DFT results

When W_{Pd} in Pd2B (Pnnm) (1 of 16 replaced) is calculated with DFT-HSE06, the density of states within about 0.4 eV of the Fermi level is 0.247 states/eV per atom.
When As substituting for W in BaWO4 (C2/c) (1 in 4) is calculated with DFT-HSE06, the lattice constant a is 5.619 Å, the lattice constant c is 12.80 Å, the mean distance from the doped site to its 4 nearest neighbours is 1.687 Å and the change in volume per atom is -0.756 %.